Calculated properties

| crystal | functional | remark | result |
|---|---|---|---|
| grain boundary self-diffusion along the (11-22)[1-100] symmetric tilt boundary in hcp Ru | DFT (r2SCAN) | this method missed its lab check | Q ∥ [1-100] (incl. any defect formation) 4.16 eV; Q ∥ [11-2-3] (incl. any defect formation) 3.41 eV; minimum activation energy over directions, referenced to bulk diffusion -1.86 eV |
| W self-diffusion along the Σ11 (113)[1-10] symmetric tilt grain boundary in bcc W | RPBE | the same calculation in r2SCAN missed its lab check | Q ∥ [1-10] (incl. any defect formation) 2.43 eV; Q ∥ [33-2] (incl. any defect formation) 2.94 eV; minimum activation energy over directions, referenced to bulk diffusion -2.44 eV |
| Al self-diffusion along the Σ9 (221)[1-10] symmetric tilt grain boundary in fcc Al | DFT (r2SCAN) | this method missed its lab check | Q ∥ [1-10] (incl. any defect formation) 0.88 eV; Q ∥ [11-4] (incl. any defect formation) 0.88 eV; minimum activation energy over directions, referenced to bulk diffusion -0.63 eV |
| grain boundary diffusion of Ag along the Σ5 (210)[001] symmetric tilt grain boundary in fcc Cu | DFT (r2SCAN) | this method missed its lab check | Q ∥ [001] (incl. any defect formation) 1.22 eV; Q ∥ [1-20] (incl. any defect formation) 1.22 eV; minimum activation energy over directions, referenced to bulk diffusion -0.58 eV; ΔQ + E_seg for the direction of lowest activation energy, with ΔQ = Qgb − Q_bulk -1.17 eV |
| diffusion of oxygen atoms along the Σ9 coincidence-site-lattice symmetric tilt boundary (114)[1-10] in fcc rhodium | RPBE | the same calculation in r2SCAN missed its lab check | Q ∥ [1-10] (incl. any defect formation) 0.89 eV; Q ∥ [22-1] (incl. any defect formation) 1.68 eV; minimum activation energy over directions, referenced to bulk diffusion -0.44 eV; ΔQ + E_seg for the direction of lowest activation energy, with ΔQ = Qgb − Q_bulk -1.57 eV |
| H lattice diffusion in bcc Mo | DFT (PBEsol) | the same calculation in r2SCAN missed its lab check | total activation energy for diffusion 0.16 eV |
| host-atom diffusion along the Σ9 (221)[1-10] symmetric tilt CSL boundary in Au (fcc) | DFT (r2SCAN) | this method missed its lab check | Q ∥ [1-10] (incl. any defect formation) 0.67 eV; Q ∥ [11-4] (incl. any defect formation) 0.77 eV; minimum activation energy over directions, referenced to bulk diffusion -0.27 eV |
| Te diffusion along the Σ5 (310)[001] symmetric tilt grain boundary in fcc Ag | RPBE | the same calculation in r2SCAN missed its lab check | Q ∥ [001] (incl. any defect formation) 0.70 eV; Q ∥ [1-30] (incl. any defect formation) 0.80 eV; minimum activation energy over directions, referenced to bulk diffusion -0.29 eV; ΔQ + E_seg for the direction of lowest activation energy, with ΔQ = Qgb − Q_bulk -0.76 eV |